In₂Au (space group I4/mcm) was studied in r2SCAN, where its mass per unit volume equals 10.59 g/cm^3, its average nearest-neighbour interatomic distance equals 2.933 Å, its unit cell dimension a equals 6.798 Å, its c equals 5.787 Å and its avg. distance from Au to its 10 NNs equals 2.941 Å. In the lab, In2Au (Fm-3m) shows a density of 10.3 g/cm³.